DFT results

With r2SCAN with semicore states, we obtain for an O atom (bonded to 1 In, 1 Ga and 2 Zn at 1.87 to 2.38 Å) in amorphous 1:3:2 indium-gallium-zinc oxide (no defects, quench #6) (remark: such values missed their lab check; a learned potential made the glass) a C_Q(¹⁷O) of 4.29 MHz.

Calculations on an O atom (bonded to 2 In and 2 Ga; to 2 In and 1 Ga without the defect; 3.69 Å from the defect) at interstitial H (charge -1; as a hydroxyl; nearest metals Ga at 2.4 Å, Ga at 2.5 Å, In at 2.6 Å, Ga at 2.8 Å and In at 3.2 Å) in amorphous 2:3:1 indium-gallium-zinc oxide with r²SCAN (remark: such values missed their lab check; a learned potential made the glass; the structure isn't a minimum in HSE06; metals trap two of the electrons, and in HSE06 such forms are almost never as stable as charge +1; the sign means little, as η is near 1) yield a C_Q(¹⁷O) of 3.00 MHz and an electric-field-gradient (EFG) asymmetry η of 0.97.

Calculations on an O atom (neighbours Ga at 1.81 Å (which has 3 O), Ga at 1.85 Å (4 O), Zn at 1.92 Å (3 O); 2.54 Å from the defect) at an O vacancy (charge 0; the missing O was bonded to 3 Ga and 1 Zn; nearest metals Ga at 1.6 Å, Ga at 1.7 Å, Ga at 2.1 Å, Zn at 2.4 Å and Ga at 3.1 Å) in non-crystalline Ga-Zn oxide of metal composition Ga:Zn = 1:2 with r²SCAN (remark: such values missed their lab check; a learned potential made the glass) yield a C_Q(¹⁷O) of 5.95 MHz and an electric-field-gradient (EFG) asymmetry η of 0.27.

With r²SCAN, we obtain for an O atom (bonded to 1 In and 2 Ga; 3.59 Å from the defect) at interstitial H (charge -1; as a hydroxyl; nearest metals Ga at 2.2 Å, Ga at 2.3 Å, In at 2.7 Å, Ga at 3.3 Å and Ga at 3.6 Å) in non-crystalline In-Ga oxide of metal composition In:Ga = 1:5 (remark: such values missed their lab check; a learned potential made the glass; the structure isn't a minimum in HSE06; it may ionize in a larger cell; metals trap two of the electrons, and in HSE06 such forms are almost never as stable as charge +1) a C_Q(¹⁷O) of 5.32 MHz and an electric-field-gradient (EFG) asymmetry η of 0.48.